Calculated properties

Zr6GeTa2O18 [P21] by HSE06 hybrid DFT => calculated E_gap 3.8 eV
Ir2Pd [P-3m1] by DFT-LDA => calculated E_gap 0.0 eV
BaB3N4H [Pnma] by HSE06 hybrid DFT => calculated E_gap 3.8 eV
BaBi2Se4 [R-3m] by G0W0 with spin-orbit coupling => calculated E_gap 0.6 eV
AlVN2 [P63/mmc] by HSE06 hybrid DFT => calculated E_gap 1.3 eV
RuGaAl [I4mm] by r2SCAN meta-GGA => calculated E_gap 0.0 eV
RbK2SeF [Pna21] by HSE06 hybrid DFT => calculated E_gap 3.1 eV
RbGaH3 [P-62m] by HSE06 hybrid DFT => calculated E_gap 3.9 eV
W2Zn [Cmme] by OFR2 => calculated E_gap 0.0 eV
BiTi6S13Br [R3] by HSE06+D3 => calculated E_gap 1.4 eV
Zr7W2Ge2C8 [P63/mmc] by DFT-LDA => calculated E_gap 0.0 eV
CoPtP [Pmn21] by r2SCAN meta-GGA => calculated E_gap 0.0 eV
BiCu15CdZn8Ge7S32 [P-4] by r2SCANh => calculated E_gap 1.3 eV
YbZrS3 [R-3] by r2SCAN+rVV10 => calculated E_gap 0.2 eV
MgNiO2 [P4/mmm] by r2SCAN+U => calculated E_gap 3.6 eV
Ti47ReGe48 [Pm] by r2SCAN meta-GGA => calculated E_gap 0.0 eV